Calculated properties

[rev-vdW-DF2] Mo(CH3)Br3 adsorbed on Mo(110) (remark: some starts fell apart, so it may be short-lived): shortest Mo-Mo bond length at the adsorbate/surface interface = 2.55 angstrom, nearest surface Mo distance from adsorbate Br = 2.70 angstrom, nearest surface Mo distance from adsorbate C = 2.46 angstrom, nearest surface Mo distance from adsorbate H = 2.15 angstrom, longest Mo–Br bond in the adsorbed species = 2.85 angstrom, Mo–C bond length in the adsorbate = 2.18 angstrom